DFT results

We ran PBEsol ΔSCF on r2SCAN+rVV10 geometries on a surface O atom (bonded to 5 Al; 2.2 Å below the adsorbate-free surface's top heavy atom; one of 2 alike) beside reacted CF3COOH (split into C2F3O2 (on Al) and H (on O)) on clean α-Al$_2$O$_3$(0001) (0.73 nm⁻² coverage) (remark: its lab check passed, but had no case like this; other products may be lower) and found that its O 1s core-electron binding energy (CEBE) from the adsorbate-free substrate's vacuum level on a scale anchored to one measured line is 535.87 eV and its O 1s binding energy shift relative to the substrate peak is 0.40 eV. When an O atom (in a molecule with no bond to the surface; bonded to H and C; donating an H bond to O) of intact adsorbed acetic acid on amorphous SiO2 with 4.1 OH per nm² (coverage 0.69 per nm²) is calculated with r2SCAN ΔSCF on r2SCAN+rVV10 geometries (remark: its lab check passed, but had no case like this; one small patch, and a learned potential made the glass; the surface is metastable, as it has a lower form), the O 1s core-electron binding energy (CEBE) from the adsorbate-free substrate's vacuum level on a scale anchored to one measured line is 539.69 eV, the O 1s binding energy shift relative to the substrate peak is 1.48 eV, the initial-state term of ΔE$_B$(O 1s) relative to the substrate line is 1.04 eV and the core-hole screening contribution to the O 1s BE shift relative to the substrate signal is 0.44 eV. When a surface O atom (bonded to H and Hf, and to Zr of the adsorbate; donating an H bond to O; level with the adsorbate-free surface's top heavy atom) beside intact adsorbed Zr(NMe2)4 on non-crystalline HfO$_2$ carrying 6.7 OH per nm² of surface (0.84 nm⁻² coverage) is calculated with PBEsol ΔSCF on r2SCAN+rVV10 geometries (remark: its lab check passed, but had no case like this; one small patch, and a learned potential made the glass; at best metastable, as a reacted form is lower; a bond of the surface opens), the O 1s core-electron binding energy (CEBE) from the adsorbate-free substrate's vacuum level on a scale anchored to one measured line is 535.38 eV and the O 1s binding energy shift relative to the substrate peak is 0.87 eV. We ran LAK ΔSCF on r2SCAN geometries on an O atom (bonded to 1 Si at 1.60 Å and 1 Mo at 1.95 Å with an angle of 151°; 2.0 Å into the amorphous SiO2 from the electrode's outer plane) in a stack of amorphous SiO2 between Mo(110) electrodes with 1.8 more O per nm² (remark: atoms' shifts narrowly missed their lab check; one small model of the interface; the stack has a lower, rebuilt form; the oxide's binding energies are probably too high) and found that its oxygen 1s photoelectron binding energy E$_b$ below the Fermi level, calibrated to one experimental reference line is 530.44 eV. When an O atom (bonded to 1 Hf at 2.06 Å and 3 Ti at 2.12 to 2.19 Å; 1.2 Å outside the electrode's outer plane) in a stack of m-phase HfO$_2$(001) film between TiN(111) contacts is calculated with r2SCAN ΔSCF (remark: atoms' shifts narrowly missed their lab check; one small model of the interface; the oxide's binding energies are probably too high), the oxygen 1s photoelectron binding energy E$_b$ below the Fermi level, calibrated to one experimental reference line is 531.32 eV. When a surface O atom (bonded to 2 Ga, and to B of the adsorbate; 0.4 Å below the adsorbate-free surface's top heavy atom) beside intact adsorbed BCl3 on clean amorphous InGaZnO$_4$ (0.86 nm⁻² coverage) is calculated with r2SCAN ΔSCF on r2SCAN+rVV10 geometries (remark: its lab check passed, but had no case like this; one small patch, and a learned potential made the glass; partly dissociated, with a bond stretched by over 18%; at best metastable, as a reacted form is lower), the O 1s core-electron binding energy (CEBE) from the adsorbate-free substrate's vacuum level on a scale anchored to one measured line is 537.83 eV, the O 1s binding energy shift relative to the substrate peak is 1.79 eV, the initial-state term of ΔE$_B$(O 1s) relative to the substrate line is 1.04 eV and the core-hole screening contribution to the O 1s BE shift relative to the substrate signal is 0.75 eV. When a surface O atom (bonded to H and 2 Zr; donating an H bond to O; 0.3 Å below the adsorbate-free surface's top heavy atom) beside intact adsorbed HCOOH on monoclinic ZrO$_2$(-111) hydroxylated to 4.5 bridged OH groups/nm² (0.75 nm⁻² coverage) is calculated with PBEsol ΔSCF on r2SCAN+rVV10 geometries (remark: its lab check passed, but had no case like this; at best metastable, as a reacted form is lower; a bond of the surface opens), the O 1s core-electron binding energy (CEBE) from the adsorbate-free substrate's vacuum level on a scale anchored to one measured line is 535.44 eV and the O 1s binding energy shift relative to the substrate peak is 0.61 eV. When an O atom (in ClMoO2; bonded to Mo; accepting an H bond from O; one of 2 alike) of the adsorbed product of the step O-H* + MoO2Cl2 → O-MoO2Cl* + HCl on Si(111), with one OH on each top Si atom (coverage 0.87 per nm²) is calculated with r2SCAN ΔSCF on r2SCAN+rVV10 geometries (remark: its lab check passed, but had no case like this; an idealized termination; the product may have lower forms; less sure, as electrons probably drifted into a level that the hole pulls down), the O 1s core-electron binding energy (CEBE) from the adsorbate-free substrate's vacuum level on a scale anchored to one measured line is 535.39 eV. When an O atom (bonded to C, and to 2 Mo of the surface) of intact adsorbed hexafluoroacetylacetone (enol) on bare Mo(110) (coverage 0.89 per nm²) is calculated with r2SCAN ΔSCF on r2SCAN+rVV10 geometries (remark: its lab check passed, but had no case like this), the binding energy of the O 1s photoemission line (zero at the Fermi level, calibrated using one measured line) is 531.39 eV. We ran RPBE ΔSCF on r2SCAN+rVV10 geometries on an O atom (in O3Ru; bonded to Ru) of reacted RuO4 (split into O3Ru (on Ir) and O (on Ir)) on bare Ir(111) slab (0.98 nm⁻² coverage) (remark: its lab check passed, but had no case like this; other products may be lower) and found that its binding energy of the O 1s photoemission line (zero at the Fermi level, calibrated using one measured line) is 529.41 eV. When an O atom (bonded to C and Si of the surface) of adsorbed atomic O on (0001) face of SiC (4H polytype) in which every outermost silicon atom carries one hydrogen atom (1.02 nm⁻² coverage) is calculated with HSE06 ΔSCF on r2SCAN+rVV10 geometries (remark: at best metastable, as a reacted form is lower; a bond of the surface opens), the O 1s core-electron binding energy (CEBE) from the adsorbate-free substrate's vacuum level on a scale anchored to one measured line is 536.72 eV. When an O atom (bonded to 2 Al at 1.84 to 1.85 Å and 1 W at 2.17 Å; 3.1 Å from the defect's centre; 2.2 Å into the amorphous Al2O3 from the electrode's outer plane) at Al on W's site (in the electrode's outer plane) in a stack of amorphous Al2O3 between W(110) electrodes with 6.2 more O per nm² is calculated with LAK ΔSCF on r2SCAN geometries (remark: atoms' shifts narrowly missed their lab check; one small model of the interface; the stack has a lower, rebuilt form; includes a wider rearrangement of the stack; the oxide's binding energies are probably too high), the oxygen 1s photoelectron binding energy E$_b$ below the Fermi level, calibrated to one experimental reference line is 530.50 eV. We ran PBEsol ΔSCF on r2SCAN+rVV10 geometries on a surface O atom (bonded to H and 2 Ti, and to Ti of the adsorbate; 1.2 Å below the adsorbate-free surface's top heavy atom) beside the adsorbed product of the step O-Ti(OiPr)3* + H2O → O-Ti(OH)(OiPr)2* + iPrOH (earlier: Ti(OiPr)4 binds at O-H and loses OiPr as iPrOH) on hydroxylated (001) surface of anatase TiO$_2$ with 4.7 terminal OH groups per nm² (0.78 nm⁻² coverage) (remark: its lab check passed, but had no case like this; the real surface's full reconstruction is left out; the product may have lower forms) and found that its O 1s core-electron binding energy (CEBE) from the adsorbate-free substrate's vacuum level on a scale anchored to one measured line is 537.10 eV and its O 1s binding energy shift relative to the substrate peak is 1.42 eV. We ran r2SCAN ΔSCF on r2SCAN+rVV10 geometries on an O atom (in C8H10O2Ru; bonded to C; one of 2 alike) of the adsorbed product of the step Ru(dmbd)(CO)3 → Ru(dmbd)(CO)2* + CO* (dmbd = 2,3-dimethylbutadiene) on bare Rh(111) slab (1.01 nm⁻² coverage) (remark: its lab check passed, but had no case like this; the product may have lower forms) and found that its binding energy of the O 1s photoemission line (zero at the Fermi level, calibrated using one measured line) is 530.94 eV. We ran RPBE ΔSCF on r2SCAN+rVV10 geometries on a surface O atom (bonded to 3 Ti; accepting an H bond from N; 0.1 Å below the adsorbate-free surface's top heavy atom) beside reacted N2H4 (turned into H5N2 (with H from the slab, with no bond to the surface)) on (111) face of TiN with a full O adlayer, one-third H-capped, occupying the positions of the missing next N layer (1.08 nm⁻² coverage) (remark: its lab check passed, but had no case like this; an idealized termination; other products may be lower) and found that its binding energy of the O 1s photoemission line (zero at the Fermi level, calibrated using one measured line) is 530.23 eV. When an O atom (bonded to Ta of the surface) of reacted N2O (split into N2 (on Ta) and O (on Ta)) on distorted, bare (100) slab of cubic TaN (0.65 nm⁻² coverage) is calculated with RPBE ΔSCF on r2SCAN+rVV10 geometries (remark: its lab check passed, but had no case like this; the thin slab distorts; the surface is metastable, as it has a lower form; the slab is probably too thin, so it may be 0.4 eV off; other products may be lower), the binding energy of the O 1s photoemission line (zero at the Fermi level, calibrated using one measured line) is 529.99 eV.